Task: estimate the HSE result for Rh on Hf's site in monoclinic HfO2 (space group P21/c) (charge +1, spin 1, about C1 symmetry).
Answer: net spin on all the Hf atoms 0.00 electrons, net spin on all the O atoms 0.85 electrons and net spin on all the Rh atoms 1.15 electrons